Computed values

compound & system & method & remark & work function with the adsorbate [eV] \\
\hline
Ru(0001)-p(2×2)-O (θ = 1/4, hcp sites) & intact adsorbed acetic acid, adsorption density 0.99 nm⁻² & r2SCAN on r2SCAN+rVV10 geometries & - & 4.34 \\
(110) surface of molybdenum with a 2×1 superstructure of oxygen in threefold hollows at half-monolayer coverage & intact adsorbed Zr(NMe2)4, adsorption density 0.89 nm⁻² & r2SCAN on r2SCAN+rVV10 geometries & partly dissociated, with a bond stretched by over 18% & 3.57 \\